DFT results

* reaction H2* → 2 H* on Ru(10-15) precovered with 2.4 Me-amd per nm², 1.69 nm² cell, Me-amd: N,N'-dimethylacetamidinate: optB88-vdW//rev-vdW-DF2 (remark: not checked against measurements; an adsorbed state may be short-lived; it may split as it lands) reaction energy for separately adsorbed reactants and products -0.70 eV